DFT results

* Pca21-phase ZrO2 doped with 3.12% Al and 3.12% Gd (cation-site basis) and containing 1.56% compensating O vacancies (O-site basis), stress-free, one quasi-random Zr30AlGdO63 cell: r2SCAN+rVV10 (remark: not checked against measurements) Hill bulk modulus, B_H 199 GPa, G_VRH 97 GPa
* vacancy-compensated Ni-doped Pca2₁ Hf0.5Zr0.5O2, Ni on 6.25% of cation sites and vacancies on 3.12% of O sites, stress-free, one quasi-random Hf15Zr15Ni2O62 cell: LDA (remark: not checked against measurements; the gap is narrow, which makes responses unsure) Hill bulk modulus, B_H 220 GPa, G_VRH 97 GPa
* Pca21-phase ZrO2 doped with 12.5% Gd and 6.25% Si (cation-site basis) and containing 3.12% compensating O vacancies (O-site basis), stress-free, one quasi-random Zr26Gd4Si2O62 cell: GGA-PBEsol (remark: not checked against measurements; the polar phase is strongly distorted) Hill bulk modulus, B_H 179 GPa, G_VRH 75 GPa
* monoclinic (P21/c) ZrO2 with In on 12.5% of the cation sites and Nb on 12.5% of the cation sites, stress-free, one quasi-random Zr24In4Nb4O64 cell: r2SCAN+rVV10 (remark: not checked against measurements) Hill bulk modulus, B_H 151 GPa, G_VRH 84 GPa
* vacancy-compensated Yb-doped Pca2₁ Hf0.5Zr0.5O2, Yb on 18.8% of cation sites and vacancies on 4.69% of O sites, stress-free, one quasi-random Hf13Zr13Yb6O61 cell: LDA (remark: not checked against measurements; the polar phase is strongly distorted) Hill bulk modulus, B_H 222 GPa, G_VRH 88 GPa
* Hf0.5Zr0.5O2:Sr (3.12 cat%) in the monoclinic P21/c phase with compensating V_O on 1.56% of sites, stress-free, one quasi-random Zr16Hf15SrO63 cell: r2SCAN+rVV10 (remark: not checked against measurements) Hill bulk modulus, B_H 175 GPa, G_VRH 93 GPa
* polar orthorhombic (Pca21) ZrO2 with Nb on 3.12% of the cation sites and N on 1.56% of the anion sites, stress-free, one quasi-random Zr31NbO63N cell: GGA-PBEsol (remark: not checked against measurements) Hill bulk modulus, B_H 207 GPa, G_VRH 104 GPa
* Sc,P-codoped polar orthorhombic Hf0.5Zr0.5O2 (Pca2₁) with 3.12% Sc and 3.12% P on the cation sites, stress-free, one quasi-random Hf15Zr15ScPO64 cell: LDA (remark: not checked against measurements) Hill bulk modulus, B_H 216 GPa, G_VRH 104 GPa